- PdSn3 (space group Cmce), r2SCAN structure, axes b < c < a: PBEsol + Boltzmann transport with a constant mean free path (remark: the same calculation in r2SCAN missed its lab check) apparent carrier concentration from the magnitude of the mean Hall coefficient at 295 K 6.21 ×10²² cm⁻³, Hall mobility μ_H at 295 K per nanometer of mean free path 0.559 cm² V⁻¹ s⁻¹
- TiO2 in its rutile form, (111) film at +3% biaxial strain, space group Cc, the ideal rutile cell's axes a ≤ b, single domain at 0 K and fixed strain: DFT-PBEsol (remark: the same calculation in r2SCAN+rVV10 missed its lab check; functionals disagree on how polar it is; the cell is polar, so this may be a frozen ferroelectric's response; undoped rutile TiO2 comes out much too soft) lowest principal static dielectric constant 106, middle eigenvalue of the static dielectric tensor 115, largest principal static dielectric constant 336